At the ωB97X-D3(BJ) level, gaseous LuMe (name: methyllutetium) shows a Lu-C distance of 2.236 Å.

At the ωB97X-D3(BJ) level, gaseous LuMe2⁻ (singlet, anion of: dimethyllutetium) shows a Lu-C distance (center to ligand) of 2.330 Å and a C-Lu-C angle of 111 degrees.